Simulation summary

Formula, Space group, Method, Remark, Enthalpy of formation [eV per atom], experiment
C₂Ge₅PbSi₆, "R3m, rhombohedral", r2SCAN, -, 0.3, -
Ge₃Pb₃Si₂, "Pmm2, orthorhombic", WC, doubtful: it includes the strain energy of another functional's geometry, 0.3, -
sodium calcium lanthanum bromide (NaCaLaBr₆), "P3, trigonal", SCAN, doubtful: it includes the strain energy of another functional's geometry, -2.3, -
Ag₂AsCl₆K, "R3̄, rhombohedral", PBEsol, -, -0.9, -
RhIr₂ intermetallic, "I4/mmm, tetragonal", HSE06, -, 0.0, -
Ag₂CdS₂Se₂Ti, "Fmm2, orthorhombic", LDA, doubtful: it includes the strain energy of another functional's geometry, -0.6, -
Sb6S3Se2Te4, Cm, LDA, doubtful: it includes the strain energy of another functional's geometry, -0.2, -
francium lutetium selenide (FrLuSe₂), "R3̄m, rhombohedral", r2SCAN, -, -1.9, -
Au₅Ag intermetallic, "P4/mmm, tetragonal", r2SCAN, -, 0.0, -
Al₂B₂GaN₅, "Imm2, orthorhombic", r2SCAN, -, -1.1, -
Al₃Bi₂P, "P3m1, trigonal", PET-OMAD-S (machine-learned potential), -, 0.0, -
aluminum oxide (AlO), "I4/mmm, tetragonal", PBEsol, -, -2.4, -
GeRb₂Te₄Zn, "I4̄2m, tetragonal", LDA, -, -0.6, -
Ti₃TaAl₄ intermetallic, "C2/m, monoclinic", PBEsol, -, -0.4, -
Cl₅Fr₂NbSe, "I4mm, tetragonal", r2SCAN+D3(BJ)-ATM, doubtful: it includes the strain energy of another functional's geometry, -1.8, -
GeIn₂S₅Sn, "R3m, rhombohedral", LDA, doubtful: it includes the strain energy of another functional's geometry, -0.5, -
Ti3IrGa5, P-62m, r2SCAN, -, -0.5, -
Cu₄S₄TeZn, "I4̄, tetragonal", PBEsol, -, -0.3, -
rhenium titanium molybdenum sulfide (ReTiMoS₆), "P3m1, trigonal", MS-B86bl, doubtful: it includes the strain energy of another functional's geometry, -0.6, -
strontium ruthenium zinc oxide (Sr₂RuZnO₆), "C2/m, monoclinic", WC, -, -2.1, -
In3GaSb4, Pm, BEEF-vdW, doubtful: it includes the strain energy of another functional's geometry, -0.1, -
Mo₃SSe₂Te₃, "P3m1, trigonal", r2SCAN+rVV10, -, -0.3, -
AlAs₄Ga₅Sb₂, "Pmm2, orthorhombic", LDA, doubtful: it includes the strain energy of another functional's geometry, -0.2, -
BaSn3Pd, I4mm, PET-OMat-S (machine-learned potential), -, -0.6, -
strontium copper oxide (SrCu₃O₄), "Cmmm, orthorhombic", HSE06, doubtful: it includes the strain energy of another functional's geometry, -1.3, -
Al₂As₃In₅P₄, "R3m, rhombohedral", PBEsol, -, -0.3, -
InAlS3, Cmc21, r2SCAN, doubtful: it includes the strain energy of another functional's geometry, -1.0, -
HfRuIrTl intermetallic, "F4̄3m, cubic", WC, -, -0.3, -
CsNO2, Cm, HSE06, -, -0.9, CsNO2 (Pm-3m): formation enthalpy = -369.45 kJ/mol (298.15 K)
cadmium zirconium oxide (Cd₆ZrO₈), "Fm3̄m, cubic", vdW-DF2, -, -1.7, -
Pt2PdZn4, I4/mmm, optB86b-vdW, -, -0.5, -
RuPt3, Pmmm, r2SCAN+rVV10, -, 0.0, -